Computed values

HSE06 on r2SCAN geometries gives an In atom (bonded to 5 O; to 6 O without the defect; 2.57 Å from the defect) at an O vacancy holding two H (charge +2; as one H on metal and a hydroxyl; the missing O was bonded to 1 In, 1 Ga and 2 Zn; nearest metals Ga at 1.9 Å, Zn at 2.1 Å, Zn at 2.5 Å, In at 2.6 Å and Ga at 3.5 Å) in a-InGaZnO₄ (cooling rate 3 K/ps) (remark: such values missed their lab check, which had only other elements; a learned potential made the glass; includes a lasting rearrangement of the glass) a QCC C_Q for In-115 of -467 MHz.